Simulation summary

| compound | system | theory | remark | average E_ads at 0.8 adsorbates/nm², negative for exothermic adsorption [eV] | average E_ads at 1.6 adsorbates/nm², negative for exothermic adsorption [eV] | average E_ads at 2.4 adsorbates/nm², negative for exothermic adsorption [eV] |
|---|---|---|---|---|---|---|
| an adlayer of cod on Al/Cu-terminated η2-CuAl(001) (axes b < c < a) | 1.23 nm² cell, cod: 1,5-cyclooctadiene | optB88-vdW//rev-vdW-DF2 | not checked against measurements | -1.54 | -1.57 | -1.53 |